I bound to the Al vacancy in OsAl (Pm-3m, cubic) was studied in DFT (r2SCAN) (remark: not checked against measurements; the lowest interstitial has a host atom off its site, which may take a high barrier to reach; the small cell strains the interstitial, raising its energy; the lone vacancy reconstructs, with one Os atom moved from its own site to a site of Al), where its log10 of the vacancies per host atom needed to trap half of the I (100 °C) equals -116.8, its log10 of the vacancies per host atom needed to trap half of the I (400 °C) equals -64.0 and its log10 of the vacancies per host atom needed to trap half of the I (800 °C) equals -39.5.
Within DFT (LDA), a SnSSe (S-Sn-Se from the bottom) on GaSe bilayer with the GaSe layer on AbbA and the SnSSe layer on CaB sites (stacking notation starts at the bottom, capitals mark anions, common in-plane lattice imposed on the layers) (remark: not checked against measurements) is found to have an energy relative to AbbA BcA stacking of 13.15 meV per unit cell, an interlayer spacing between the facing atomic planes of 2.937 Å, an electrostatic potential step (vacuum above minus below) of 224.1 mV, an interlayer shear mode of rigid layers of 15.8 cm-1 and an interlayer breathing mode of rigid layers of 26.7 cm-1.